formula & symmetry & case & theory & remark & result \\
\hline
platinum palladium selenide (PtPd4Se8) & R-3m, No. 166 & neutral Pt vacancy defect, 52 atoms/cell & GGA-PBEsol & doubtful & electronic DOS in a window of about ±0.4 eV centered on the Fermi energy 0.412 states/eV per atom \\
intermetallic ZrAu2Al & Fm-3m, No. 225 & - & HSEsol & - & Fermi velocity averaged over the Fermi surface 8.897 10⁵ m/s \\
NbMo3S3Se5 & Cm, No. 8 & N on the S site (next to 2 Mo and 1 Nb), substituted fraction x = 1/6 & rVV10 & doubtful: it relaxed to a cell whose proportions differ from the given one's by over 8% & substitution energy 1.60 eV \\
AgCu2Al & P4mm & neutral Ag vacancy, 32-atom cell & HSE & - & electronic DOS in a window of about ±0.4 eV centered on the Fermi energy 0.228 states/eV per atom \\
SrMg2In9 & P4/mmm & neutral C interstitial, 24-atom cell, from the pure elements & optB88-vdW & doubtful: it includes the strain energy of another functional's geometry & E_form 2.21 eV \\
SrCuO2 & Cmcm & S substituting for O (3-fold site), 1 in 16 & r²SCAN & - & substitution energy 2.40 eV \\
gadolinium platinum phosphide (GdPtP) & - & (11-20) surface slab, around 10 Å in thickness & GGA-PBEsol & - & a-axis lattice constant 3.876 Å; lattice constant b 7.113 Å; ⟨dNN⟩ 2.548 Å; geometric thickness (center to center of the outermost atoms) 8.464 Å \\
intermetallic Mg3HfIn4 & C2/m, No. 12 & Cd on the Mg site (next to 4 Hf and 8 In), substituted fraction x = 1/12 & HSE & - & substitution energy 0.21 eV \\